Simulation summary

LAK on r2SCAN geometries run on underdense amorphous InGaZnO4 of density 4.75 g/cm³, Zn atom (bonded to 4 O at 1.90 to 2.16 Å) (the higher in coupling of 2 such), defect-free quenched configuration #1 (remark: such values missed their lab check; a learned potential made the glass) finished: zinc-67 quadrupolar coupling C_Q = 28.0 MHz